compound & system & theory & Wiberg bond order from Ni to the ligand's phenolic O & lowest Wiberg bond order from Ni to water & highest Wiberg bond order from Ni to water \\
\hline
aqueous [Ni(C6H5O)(H2O)5]⁺ & octahedral, triplet, ligand bound by 1 phenolic O; ligand, in any protonation state: phenolate & ωB97M-V/SMD//B3LYP-D4 with no outer waters & 0.23 & 0.15 & 0.16 \\